Within HSE06 hybrid DFT, interstitial Mg in wurtzite GaN (P63mc) (charge +2) is found to have a magnesium–gallium separation for the 4th to 6th closest neighbouring gallium atoms of 2.56 Å and a Mg–Ga stretching force constant for the 4th to 6th nearest Ga atoms of 5.3 eV/Å².

Within HSE06 + Boltzmann transport with a constant mean free path, Pd5CdSe (#123) (relaxed using the r2SCAN functional) (remark: not checked against measurements) is found to have a transverse ordinary magnetoresistance Δρ/ρ_0 (three-axis mean, B × mean free path = 100 T·nm) of 1.6 %, a transverse ordinary magnetoresistance Δρ/ρ_0 (three-axis mean, B × mean free path = 1000 T·nm) of 39 %, an orbital Δρ/ρ (B ∥ I, three-axis average, Bℓ = 100 T nm) of 0.55 % and an orbital Δρ/ρ (B ∥ I, three-axis average, Bℓ = 1000 T nm) of 13 %.